As measured, Si (Fd-3m) has a defect level above the valence band of 0.045 eV (for B, shallow acceptor) and a defect level above the valence band of 0.043 eV (for B, acceptor, 2.00e17 cm-3 B). At the r²SCAN with HSE06 band edges + a hydrogenic model with r²SCAN's band mass level, a substitutional boron impurity (B(Si)) in Si (remark: this method missed its lab check) shows an acceptor level (0/−) above Ev of 0.05 eV and an acceptor level (0/−) below Ec of 1.09 eV.
According to HSE06 hybrid DFT, H on O's site in B-Nb2O5 [C2/c] (on the 8f site with 2 Nb neighbours at a mean 1.94 Å) (remark: the host's gap is unsure; this method missed its lab check) has a donor level (+/0) above Ev of 3.68 eV and a donor level (+/0) below Ec of 0.49 eV.
According to DD-r²SCAN, cobalt substituting for hafnium (Co(Hf)) in m-HfO₂ (net spin 2 μB at charge +1 and 3 μB at charge 0, in a metastable form at charge 0) (remark: the same atoms are lower as another defect; the spin is unsure; a lower electronic state was found) has a donor level (+/0) above Ev of 0.99 eV and a donor level (+/0) below Ec of 5.59 eV.
At the DD-RSH-CAM level, zinc substituting for magnesium (Zn(Mg)) in MgO (remark: the host's gap may be too wide) shows a donor level (+/0) above Ev of 1.14 eV and a donor level (+/0) below Ec of 7.39 eV.
According to rev-vdW-DF2, a vacancy of W in free-standing monolayer WS2 (2H) under 2% biaxial compression (remark: such values missed their lab check) has a donor level (+/0) above Ev of -0.19 eV, a donor level (+/0) below Ec of 2.07 eV, a vacuum-referenced (+1/0) charge transition level of -6.04 eV, an acceptor level (0/−) above Ev of 1.14 eV, an acceptor level (0/−) below Ec of 0.73 eV and a vacuum-referenced (0/-1) charge transition level of -4.70 eV.
According to r²SCAN with HSE06 band edges, Bi on Al's site in α-Al2O3 (remark: spin-orbit coupling matters here, and is left out; the host's gap may be too narrow) has a double donor level (2+/+) above Ev of 2.38 eV, a double donor level (2+/+) below Ec of 5.73 eV, a donor level (+/0) above Ev of 2.88 eV, a donor level (+/0) below Ec of 5.23 eV, an acceptor level (0/−) above Ev of 7.22 eV and an acceptor level (0/−) below Ec of 0.89 eV.
According to G0W0@r²SCAN + r²SCAN relaxation energies, iridium substituting for silicon (Ir(Si)) in α-Si₃N₄ [P31c] (on the 6c site with 4 N neighbours at a mean 1.74 Å) (remark: not converged with the cell's size; spin-orbit coupling matters here, and is left out; less sure for a partly filled d or f shell; a charge may not be stable; the carriers may be the host's own; the host's gap may be too narrow; not checked against measurements) has a double donor level (2+/+) above Ev of -0.12 eV.
According to r2SCAN meta-GGA, nitrogen substituting for oxygen paired with an indium vacancy (N(O)–V(In)) in bixbyite In₂O₃ [Ia-3] (in its lowest form at each charge) (remark: its two charges lie on unlike sites or axes; not checked against measurements) has a transition level (4+/2+) above Ev of 0.15 eV, a pressure coefficient of the energy separation from the VBM up to the (+4/+2) level of -29 meV/GPa and a pressure coefficient of the (+4/+2) transition level relative to the conduction band, as depth below the CBM of 62 meV/GPa.
According to r2SCAN meta-GGA, an extra Bi atom in hydrogenated amorphous silicon carbonitride (SiCN:H) with 39% H (mean over cells' lowest sites) (remark: not checked against measurements; the glass is a bond-switching model; inside a band) has a triple donor level (3+/2+) above Ev of -0.44 eV.
According to r²SCAN with HSE06 band edges, a substitutional rhodium impurity (Rh(C)) in diamond (C) (remark: less sure for a partly filled d or f shell; the host's gap may be too narrow) has a donor level (+/0) above Ev of 3.07 eV, a donor level (+/0) below Ec of 2.23 eV, an acceptor level (0/−) above Ev of 4.34 eV and an acceptor level (0/−) below Ec of 0.96 eV.
According to DD-RSH-CAM + a hydrogenic model with r²SCAN's band mass, boron substituting for antimony (B(Sb)) in GaSb (remark: an unsure finite-size correction; spin-orbit coupling matters here, and is left out) has an acceptor level (0/−) above Ev of 0.02 eV, an acceptor level (0/−) below Ec of 1.00 eV, a double acceptor level (−/2−) above Ev of 0.06 eV and a double acceptor level (−/2−) below Ec of 0.95 eV.
According to dielectric-dependent range-separated hybrid r²SCAN, Y adsorbed on free-standing single-layer 2H-MoSe₂ (remark: the same atoms are lower as another defect; such values missed their lab check) has a donor level (+/0) above Ev of 1.49 eV, a donor level (+/0) below Ec of 0.95 eV and a vacuum-referenced (+1/0) charge transition level of -4.50 eV.
According to G0W0@r²SCAN + r²SCAN relaxation energies, tungsten substituting for hafnium (W(Hf)) in ordered Hf₀.₅Zr₀.₅O₂ [P-1] (an ordered alloy) (remark: spin-orbit coupling matters here, and is left out; less sure for a partly filled d or f shell; a charge may not be stable; the carriers may be the host's own; the host's gap may be too narrow; not converged with the cell's size; not checked against measurements) has a double acceptor level (−/2−) above Ev of 5.40 eV.
At the r²SCAN with HSE06 band edges level, rhodium substituting for germanium (Rh(Ge)) in zincblende Ge₀.₅Si₀.₅ (remark: less sure for a partly filled d or f shell; not converged with the cell's size) shows an acceptor level (0/−) above Ev of 0.78 eV and an acceptor level (0/−) below Ec of 0.31 eV.
According to r²SCAN+rVV10 with spin–orbit coupling, substrate-free 1L 2H-WSe₂ containing an intralayer Mn interstitial (remark: the same atoms are lower as another defect; such values missed their lab check) has a donor level (+/0) above Ev of 0.26 eV, a donor level (+/0) below Ec of 1.15 eV, a vacuum-referenced (+1/0) charge transition level of -4.83 eV, an acceptor level (0/−) above Ev of 1.38 eV, an acceptor level (0/−) below Ec of 0.03 eV and a vacuum-referenced (0/-1) charge transition level of -3.71 eV.
At the HSE06 hybrid DFT level, interstitial Ta in GeSi3 [P-4m2] (an ordered alloy) (remark: a lower state may be missing; spin-orbit coupling matters here, and is left out; less sure for a partly filled d or f shell; a charge may not be stable; this method missed its lab check) shows a double donor level (2+/+) above Ev of 0.26 eV and a double donor level (2+/+) below Ec of 0.66 eV.
At the r2SCAN meta-GGA level, an oxygen vacancy paired with a hydrogen interstitial (V(O)–Hᵢ) in A-type La₂O₃ (in its lowest form at each charge) (remark: the spin is unsure; one charge would lose its carrier to a band; not checked against measurements) shows a triple acceptor level (2−/3−) above Ev of 4.25 eV, a pressure coefficient of the energy separation from the VBM up to the (-2/-3) level of 30 meV/GPa and a pressure coefficient of the (-2/-3) transition level relative to the conduction band, as depth below the CBM of -28 meV/GPa.
According to r2SCAN meta-GGA, oxygen interstitial (O_i) in amorphous In-Ga oxide with In:Ga = 1:5 (at a site where it rests at charge 0 as a peroxide ion, with O bonded to Ga at 2.00 Å, Ga at 2.02 Å, and O bonded to Ga at 1.86 Å, In at 2.52 Å) (remark: a learned potential made the glass; not checked against measurements, and a related check on crystals missed; one site in one model) has a transition level (0/2−) above Ev of 0.99 eV.
At the HSE06 hybrid DFT level, Ti adatom defect on a suspended 1T-SnSe₂ monolayer (remark: depends on the cell's size; such values missed their lab check) shows a double donor level (2+/+) above Ev of 0.57 eV, a double donor level (2+/+) below Ec of 0.96 eV and a vacuum-referenced (+2/+1) charge transition level of -6.01 eV.
According to HSE06 hybrid DFT, fluorine substituting for carbon paired with phosphorus substituting for silicon (F(C)–P(Si)) in 4H-SiC (in its lowest form at each charge) (remark: not checked against measurements) has a donor level (+/0) above Ev of 2.46 eV, a pressure coefficient of the energy separation from the VBM up to the (+1/0) level of -1 meV/GPa and a pressure coefficient of the (+1/0) transition level relative to the conduction band, as depth below the CBM of 3 meV/GPa.
According to DD-RSH-CAM, Sn on Ca's site in CaF2 [Fm-3m] (remark: the host's gap may be too wide) has a transition level (2+/0) above Ev of 7.45 eV, a transition level (2+/0) below Ec of 5.89 eV, a transition level (0/2−) above Ev of 11.03 eV, a transition level (0/2−) below Ec of 2.32 eV, a triple acceptor level (2−/3−) above Ev of 11.14 eV and a triple acceptor level (2−/3−) below Ec of 2.21 eV.
According to DD-r²SCAN, a vacancy of As next to interstitial H in CuAu-I ordered InGaAs2 [P-4m2] (an ordered alloy, in its lowest form at each charge) (remark: not checked against measurements) has a transition level (2+/0) above Ev of 0.27 eV, a pressure coefficient of the energy separation from the VBM up to the (+2/0) level of -56 meV/GPa and a pressure coefficient of the (+2/0) transition level relative to the conduction band, as depth below the CBM of 156 meV/GPa.
At the HSE06 hybrid DFT level, S at the P site of monolayer black phosphorus (free-standing) (remark: a charge is only barely stable; such values missed their lab check) shows an acceptor level (0/−) above Ev of 1.55 eV, an acceptor level (0/−) below Ec of 0.05 eV and a vacuum-referenced (0/-1) charge transition level of -3.91 eV.
At the G0W0@r²SCAN + r²SCAN relaxation energies level, a platinum interstitial (Ptᵢ) in polar orthorhombic ZrO₂ (remark: a lower state may be missing; the guest may have taken a host atom's site; spin-orbit coupling matters here, and is left out; less sure for a partly filled d or f shell; the carriers may be the host's own; a charge may not be stable; the host's gap may be too narrow; not converged with the cell's size; not checked against measurements) shows a transition level (2−/4−) above Ev of 5.32 eV.
According to r2SCAN meta-GGA, a carbon interstitial (Cᵢ) in beta-Ga₂O₃ (in its lowest form at each charge) (remark: not checked against measurements) has a transition level (4+/2+) above Ev of 1.32 eV, a pressure coefficient of the energy separation from the VBM up to the (+4/+2) level of -7 meV/GPa and a pressure coefficient of the (+4/+2) transition level relative to the conduction band, as depth below the CBM of 52 meV/GPa.
At the rev-vdW-DF2 level, Se adatom defect on a suspended 1T-HfSe₂ monolayer (remark: such values missed their lab check) shows a transition level (2+/0) above Ev of -0.63 eV, a transition level (2+/0) below Ec of 1.20 eV, a vacuum-referenced (+2/0) charge transition level of -6.32 eV, a transition level (0/2−) above Ev of 0.87 eV, a transition level (0/2−) below Ec of -0.30 eV and a vacuum-referenced (0/-2) charge transition level of -4.83 eV.
At the DD-RSH-CAM level, a fluorine interstitial (Fᵢ) in InN (remark: an unsure finite-size correction; a lower state may be missing; this method missed its lab check) shows a transition level (+/−) above Ev of 0.28 eV and a transition level (+/−) below Ec of 0.40 eV.
According to G0W0@r²SCAN + r²SCAN+rVV10 relaxation energies, ruthenium substituting for molybdenum (Ru(Mo)) in rhombohedral MoS₂ (remark: less sure for a partly filled d or f shell; a charge may not be stable; not converged with the cell's size; not checked against measurements) has a double donor level (2+/+) above Ev of -0.13 eV.
According to HSEsol, ruthenium substituting for zinc (Ru(Zn)) in ZnO (in its lowest form at each charge) (remark: not checked against measurements) has a donor level (+/0) above Ev of 2.20 eV, a pressure coefficient of the energy separation from the VBM up to the (+1/0) level of -11 meV/GPa and a pressure coefficient of the (+1/0) transition level relative to the conduction band, as depth below the CBM of 25 meV/GPa.
According to HSE06 hybrid DFT, substitutional technetium on the gallium site in InGaZnO₄ [P2/m, no. 10] (ordered cations, spin moment of 1 μB in the +3 charge state and 2 μB in the +2 charge state) has a triple donor level (3+/2+) above Ev of 0.37 eV and a triple donor level (3+/2+) below Ec of 2.65 eV.
At the HSE06 hybrid DFT level, nitrogen substituting for oxygen paired with a hydrogen interstitial (N(O)–Hᵢ) in low quartz (SiO₂) (in its lowest form at each charge) (remark: not checked against measurements) shows a donor level (+/0) above Ev of 1.18 eV, a pressure coefficient of the energy separation from the VBM up to the (+1/0) level of 22 meV/GPa and a pressure coefficient of the (+1/0) transition level relative to the conduction band, as depth below the CBM of 83 meV/GPa.
According to DD-RSH-CAM, C on O's site in HfSiO4 [I41/amd] has a transition level (4+/0) above Ev of 3.88 eV, a transition level (4+/0) below Ec of 4.98 eV, an acceptor level (0/−) above Ev of 4.74 eV, an acceptor level (0/−) below Ec of 4.12 eV, a double acceptor level (−/2−) above Ev of 5.86 eV and a double acceptor level (−/2−) below Ec of 3.00 eV.